Computed values

| Formula | Symmetry | Case | Theory | Remark | Result |
|---|---|---|---|---|---|
| hexagonal InGaO3 | P63/mmc | +2.25% shear strain between [0001] and [11-20] | PBEsol | - | static relative permittivity 12.8 |
| Sn3Y4Ge | Cm, #8 | - | PBEsol | - | volume per atom 25.5 Å³ per atom |
| YSc2AlN4 | R-3m | +1.6% biaxial strain in the (10-10) plane | r2SCAN | - | volume per atom 11.6 Å³ per atom |
| SnThLi2Se4 | P2/m, #10 | -3% biaxial strain in the (001) plane | r2SCAN | - | ΔE vs. the undeformed cell 11.26 meV/atom; average in-plane normal stress (+ tensile, − compressive) -2.500 GPa |
| Li4NF | R-3m, #166 | - | PBEsol | - | volume per atom 9.9 Å³ per atom |
| Pb5SrTe6 | C2/m, #12 | - | r2SCAN+rVV10+SOC | - | E_f -0.66 eV atom⁻¹ |
| InGa4P2Bi3 | R3m, #160 | - | PET-MAD-S 1.6 (machine-learned potential) | - | lowest optical-branch frequency at the BZ center (negative for an imaginary mode) 28.53 1/cm |
| La2OTe2 | Ibam, #72 | - | SCAN+rVV10 | - | volume per atom 28.1 Å³ per atom |
| AlCuCa | P-62m, #189 | - | PET-OMat-S (machine-learned potential) | - | volume per atom 20.0 Å³ per atom |
| TaRu3Al2 | P4/mmm | on the lattice of TaRu3In2 | r2SCAN+SOC | - | electronic density of states near the Fermi level (within about 0.2 eV) 0.403 states/eV per atom |
| MgCd2HgO4 | Cmmm | - | SevenNet-l3i5 (machine-learned potential) | - | E_f -1.17 eV atom⁻¹ |
| Rb2GaF5 | P4/mmm | - | PET-MAD-S 1.6 (machine-learned potential) | - | lowest optical-branch frequency at the BZ center (negative for an imaginary mode) 68.60 1/cm |
| La6N2Se3S | C2, #5 | - | PBEsol | without LO-TO splitting | highest Γ-point phonon frequency 285 1/cm |
| InPt2Zn | Pmm2, #25 | - | HISS | - | theoretical band gap 0.00 eV |
| Ba2H3Br | P-3m1, #164 | +4.5% shear strain between [11-20] and [1-100] | r2SCAN | - | lowest optical-branch frequency at the BZ center (negative for an imaginary mode) 67.32 1/cm; one-third of the trace of the high-frequency dielectric tensor 3.929; zero-frequency electronic refractive index (directional average) 1.982 |
| Cu2AgRh | Fm-3m, #225 | - | rev-vdW-DF2 | - | E_f 0.13 eV atom⁻¹ |